{"formula": "Hg3Ho", "sg": "No. 194", "xc": "r²SCAN", "remark": "4f moments left out", "magnetic moment [μB per atom]": 0.00}
{"formula": "NdDyNi3P3O", "sg": "P4/nmm", "xc": "revTPSS", "remark": "4f moments left out", "magnetic moment [μB per atom]": 0.00}
{"formula": "Mn23SbO48", "sg": "Cmmm", "xc": "r2SCAN+U", "remark": "the magnetic order is undecided", "magnetic moment [μB per atom]": 0.04}
{"formula": "ZnGaAsS", "sg": "R3m", "xc": "HSE06", "magnetic moment [μB per atom]": 0.00}
{"formula": "In4S3", "sg": "No. 58", "xc": "r2SCAN+rVV10", "magnetic moment [μB per atom]": 0.00}
{"formula": "Mg2CaBa2As2F4", "sg": "No. 139", "xc": "r²SCAN", "magnetic moment [μB per atom]": 0.00}
{"formula": "ordered Hf0.5Ti0.5O2", "sg": "No. 18", "xc": "r2SCAN+rVV10", "magnetic moment [μB per atom]": 0.00}
{"formula": "PtPd4Li5", "sg": "No. 166", "xc": "r²SCAN", "magnetic moment [μB per atom]": 0.00}
{"formula": "MgAl2SnP4", "sg": "I-4", "xc": "r²SCAN", "magnetic moment [μB per atom]": 0.00}
{"formula": "LaYTi2O5S2", "sg": "I4mm", "xc": "r2SCANh", "magnetic moment [μB per atom]": 0.00}
{"formula": "Co3Mn2VGe2P", "sg": "No. 38", "xc": "r²SCAN", "magnetic moment [μB per atom]": 1.24}
{"formula": "Re2Mo4PbSe2S6", "sg": "No. 2", "xc": "r²SCAN", "magnetic moment [μB per atom]": 0.00}
{"formula": "ordered ZrSe0.25S0.75", "sg": "No. 187", "xc": "r²SCAN", "magnetic moment [μB per atom]": 0.00}
{"formula": "Zn2HgTe3", "sg": "No. 44", "xc": "HSE06", "magnetic moment [μB per atom]": 0.00}
{"formula": "manganese telluride (MnTe)", "sg": "No. 129", "xc": "r2SCAN+rVV10", "magnetic moment [μB per atom]": 0.00}
{"formula": "BeCaGe", "sg": "No. 129", "xc": "r²SCAN", "magnetic moment [μB per atom]": 0.00}
{"formula": "V2HfPbO8", "sg": "No. 2", "xc": "r2SCAN+U", "magnetic moment [μB per atom]": 0.00}
{"formula": "W2TaHg3S6", "sg": "No. 38", "xc": "r2SCAN+rVV10", "remark": "the magnetic order is undecided", "magnetic moment [μB per atom]": 0.04}
{"formula": "AlNb6Ta", "sg": "No. 139", "xc": "r²SCAN", "magnetic moment [μB per atom]": 0.00}
{"formula": "VPt2O6", "sg": "No. 12", "xc": "r2SCAN+U", "magnetic moment [μB per atom]": 0.05}
{"formula": "YNbB4", "sg": "Pbam", "xc": "r²SCAN", "magnetic moment [μB per atom]": 0.00}
{"formula": "AgSi2BP4", "sg": "No. 121", "xc": "HSE06+D3", "magnetic moment [μB per atom]": 0.00}
{"formula": "LaRu4P12", "sg": "Im-3", "xc": "r²SCAN", "magnetic moment [μB per atom]": 0.00}
{"formula": "Be4Mg2CN2F2", "sg": "No. 139", "xc": "r²SCAN", "magnetic moment [μB per atom]": 0.00}